With DFT-r2SCAN, we obtain for a defect pair of an O-site vacancy and Al replacing Y (V_O–Al_Y) in C-type yttrium oxide (charge 0, C1 symmetry, atom: the defect's Al, with 3 O as neighbours) an on-site force constant along the stiffest axis (all other atoms fixed) of 15.6 eV/Å², an on-site IFC (intermediate axis, other atoms fixed) of 14.3 eV/Å² and a lowest eigenvalue of the single-atom Hessian (all other atoms frozen) of 8.54 eV/Å².

Calculations on S replacing C (S_C) in 4H-silicon carbide (P6₃mc) (4H polytype, charge +2, C3v symmetry, atom: the defect's S, with 4 Si as neighbours) with DFT-r2SCAN yield an on-site force constant along the stiffest axis (all other atoms fixed) of 20.1 eV/Å², an on-site IFC (intermediate axis, other atoms fixed) of 20.0 eV/Å² and a lowest eigenvalue of the single-atom Hessian (all other atoms frozen) of 19.9 eV/Å².